Crystal; Space group; Theory; Atomic volume [Å³ per atom]
ScInO3; R-3c; DFT (PBEsol); 12.3